{"formula": "Rb2PuO2Cl4", "sg": "C2/m", "xc": "DFT (PBEsol)", "maximum spin magnetic moment on a single atom [μB]": 1.631}
{"formula": "Ag2RhCl6", "sg": "R-3", "case": "neutral Ag vacancy, 36-atom cell", "xc": "DFT (PBEsol)", "DOS within ~0.4 eV of EF [states/eV per atom]": 0.763}
{"formula": "MnC4N6", "sg": "P42/mnm", "xc": "HSE06 hybrid DFT", "remark": "not the ground state", "formation enthalpy [eV per atom]": 0.17}
{"formula": "ordered inverse spinel Mg2TiO4", "case": "substitutional Au impurity at the Mg site (4-fold site), 1 in 8", "xc": "DFT (PBEsol)", "ΔE_sub [eV]": 7.29}
{"formula": "PtCu4", "sg": "I4/m", "case": "(001) surface, 3.7 Å film", "xc": "optB88-vdW", "DOS within ~0.2 eV of EF [states/eV per atom]": 0.317}
{"formula": "CdSn3Se4", "sg": "R-3m", "xc": "HSE06 hybrid DFT", "calculated energy gap between occupied and unoccupied states [eV]": 0.156}
{"formula": "InGa3P2As2", "sg": "R3m", "case": "substitutional N impurity at the P site (next to 3 Ga and 1 In), 1 in 8", "xc": "CAM-B3LYP", "remark": "doubtful: the run may have ended in a false, metastable or unconverged electronic or spin state", "calculated energy gap between occupied and unoccupied states [eV]": 0.000}
{"formula": "Cd5Hg3Se6Te2", "sg": "P1", "case": "neutral Cd vacancy defect (site 4 of 5), 32-atom cell, from the pure elements", "xc": "TPSS", "remark": "doubtful: it includes the strain energy of another functional's geometry", "E_f [eV]": 2.52}
{"formula": "ordered GeS0.25Se0.75", "sg": "Cmc2_1", "case": "two-dimensional (2D) nanosheet, 1 layer", "xc": "rev-vdW-DF2", "formation enthalpy [eV per atom]": -0.16}
{"formula": "Mg2La3Au3Sn", "sg": "Amm2", "case": "(010) surface, 13.1 Å film", "xc": "r2SCAN meta-GGA", "surface energy per unit area [J/m2]": 1.15}
{"formula": "ZrNiSi2", "sg": "Cmcm", "xc": "BEEF-vdW", "calculated energy gap [eV]": 0.00}
{"formula": "TeP2O6F2", "sg": "P-3", "case": "neutral F vacancy defect, 33-atom cell", "xc": "HSE06+D3(BJ)", "calculated max. energy gap near EF [eV]": 2.417, "calculated energy gap between occupied and unoccupied states [eV]": 2.417, "net spin magnetic moment per cell [μB]": 1, "maximum spin magnetic moment on a single atom [μB]": 0.279}